Calculated properties

[r²SCAN+rVV10] trigonal Co2Br3Cl (space group P3m1): formation energy = -0.6 eV/atom
[DFT (r2SCAN)] orthorhombic GaCu2Li7 (space group Imma), no spin: formation energy = -0.1 eV/atom
[hybrid DFT (HSE06)] monoclinic CrNaH4 (space group P2_1): formation energy = -0.1 eV/atom
[r²SCANh] HfTi2O6 (space group C2/m): formation energy = -3.5 eV/atom
[DFT (r2SCAN)] K2NiO2 (space group Ibam): formation energy = -1.2 eV/atom
[DFT (r2SCAN)] BaZr2N2Se2 (space group Immm): formation energy = -2.0 eV/atom
[DFT (r2SCAN)] CeNiP2 (space group Pmm2): formation energy = -1.1 eV/atom
[r²SCAN+U] tetragonal CrInF3 (space group P4/mmm): formation energy = -2.3 eV/atom
[DFT (r2SCAN)] rhombohedral Mo5Si2N8 (space group R3m): formation energy = -0.7 eV/atom
[DFT (PBE)] Mn2Ni4InSn (space group R-3m): formation energy = -0.1 eV/atom
[r²SCAN+rVV10] rhombohedral K2MnB2O6 (space group R-3m): formation energy = -2.3 eV/atom
[r²SCAN+rVV10] hexagonal Bi2FeY6 (space group P-62m): formation energy = -0.5 eV/atom
[DFT (r2SCAN)] Lu2Ni14As3 (space group R32): formation energy = -0.3 eV/atom
[DFT (r2SCAN)] tetragonal RhLi2F7 (space group P4_2/m): formation energy = -2.2 eV/atom
[DFT (r2SCAN)] orthorhombic CrMnZnO4 (space group C222_1): formation energy = -2.1 eV/atom
[DFT (r2SCAN)] AcIr2 (space group Fd-3m): formation energy = -0.6 eV/atom